Simulation summary

1. NbVO5 (space group Cc), under uniaxial strain of +3% in the [010] direction, other dimensions fixed: GGA-PBEsol hole mass (harmonic mean over directions) 2.483 m_e, energy relative to the unstrained cell 5.149 meV/atom, uniaxial stress, positive in tension 5.380 GPa
2. C2As2F12N2Te4 (space group P21/c), 3 GPa: LDA (remark: doubtful) hole mass (harmonic mean over directions) 2.173 m_e
3. C14H8Fe2N6O4S4 (space group P-1), 8 GPa: r²SCAN+D3(BJ) (remark: doubtful) hole mass (harmonic mean over directions) 1.641 m_e
4. SrPtF6 (space group Fm-3m), biaxially strained by +3% in the (001) plane: LDA (remark: doubtful) hole mass (harmonic mean over directions) 6.668 m_e